DFT results

Within RPBE at r2SCAN's lattice, a complex of Ge on the Si site and the O self-interstitial in α-quartz silicon dioxide (space group P3_221) (charge -2, C1 symmetry, atom: the defect's O, with 1 Si and 1 Ge as neighbours) is found to have a single-atom (Einstein) wavenumber (stiffest axis, with all other atoms held) of 709 cm-1.

C on N's site in beta-Si3N4 (space group P63/m) (charge 0, C3h symmetry, atom: the defect's C, with 3 Si as neighbours) was studied in r2SCAN, where its single-atom (Einstein) wavenumber (stiffest axis, with all other atoms held) equals 906 cm-1, its single-atom (Einstein) wavenumber (middle axis, with all other atoms held) equals 906 cm-1 and its single-atom (Einstein) wavenumber (softest axis, with all other atoms held) equals 435 cm-1.